First-principles data

At the SevenNet-l3i5+D3(BJ) (machine-learned potential) level, Hg4SeTe3 (No. 156) shows a Hill-averaged shear modulus GH of 7.97 GPa, a Young's modulus E in the Hill approximation of 22.38 GPa, a c11 of 49.38 GPa, a c12 of 38.69 GPa, a c13 of 27.56 GPa and a c33 of 65.03 GPa.
According to SevenNet-0 (machine-learned potential), Ti4AlGaO2 (No. 187) ((1+1) SL) has a Hill-averaged shear modulus GH of 46.54 GPa, a Young's modulus E in the Hill approximation of 125.3 GPa, a maximum zone-centre phonon frequency ω_max of the modelled cell of 356.0 cm^-1, a ν (Hill average) of 0.346, a speed of sound (longitudinal, polycrystalline) of 6.234 km s⁻¹ and a polycrystalline transverse sound velocity of 3.021 km s⁻¹.